Ir3Ni [#123] by MS-B86bl -> density of states within about 0.2 eV of the Fermi level 0.964 states/eV per atom, mean Fermi velocity 4.683 10⁵ m/s
MnHg3Se4 [#215], under biaxial strain of +0.5% in the (111) plane by r²SCAN+rVV10 -> density of states within about 0.2 eV of the Fermi level 0.035 states/eV per atom, spin polarisation near the Fermi level 87.03 %, largest spin moment on one atom 4.363 μB, energy relative to the unstrained cell 0.338 meV/atom, mean in-plane stress, positive in tension 0.401 GPa
Fe2Pd2Ni3 [#12] by DFT-r2SCAN -> density of states within about 0.2 eV of the Fermi level 0.798 states/eV per atom, spin polarisation near the Fermi level -67.35 %, largest spin moment on one atom 3.291 μB
LaPtAu2 [#15], +2.4% [100] uniaxial strain, lateral dimensions fixed by DFT-r2SCAN -> density of states within about 0.2 eV of the Fermi level 0.373 states/eV per atom, energy relative to the unstrained cell 5.105 meV/atom, uniaxial stress, positive in tension 3.106 GPa
YGa [#63], uniaxial [100] strain of -2% by DFT-r2SCAN -> density of states within about 0.2 eV of the Fermi level 0.761 states/eV per atom, mean Fermi velocity 3.254 10⁵ m/s, energy relative to the unstrained cell 2.826 meV/atom, uniaxial stress, positive in tension -1.862 GPa
TiPtSn [#194] by LAK -> density of states within about 0.2 eV of the Fermi level 0.773 states/eV per atom
RuCuAl4 [P4/mmm], +1.5% biaxial strain in the (001) plane by WC -> density of states within about 0.2 eV of the Fermi level 0.447 states/eV per atom
Zn3N2 [#167] by WC -> density of states within about 0.2 eV of the Fermi level 0.050 states/eV per atom
SnZrS2Se2 [#12] by LDA+SOC -> density of states within about 0.2 eV of the Fermi level 0.194 states/eV per atom
TiMn2Mg [#123] by WC (remark: doubtful) -> density of states within about 0.2 eV of the Fermi level 0.892 states/eV per atom, mean Fermi velocity 2.625 10⁵ m/s, spin polarisation near the Fermi level -49.85 %, largest spin moment on one atom 2.145 μB
Sc5Bi4Se [#71] by DFT-PBEsol -> density of states within about 0.2 eV of the Fermi level 0.311 states/eV per atom
Co3Ni2 [#123] by BEEF-vdW -> density of states within about 0.2 eV of the Fermi level 1.163 states/eV per atom, spin polarisation near the Fermi level -74.29 %, largest spin moment on one atom 1.742 μB